Calculated properties

r²SCAN run on Al3SrGe (P4/mmm) finished: net magnetization = 0.00 μB/atom